Calculated properties

the reaction Ru(C6H6)(chd)* → Ru(chd)* + C6H6* on Ru(10-15) precovered with 1.2 chd per nm², 1.69 nm² cell, chd: 1,3-cyclohexadiene | RPBE//rev-vdW-DF2 (remark: DFT didn't follow the whole path) | energy of the transition state relative to the gas-phase reactant: 0.00 eV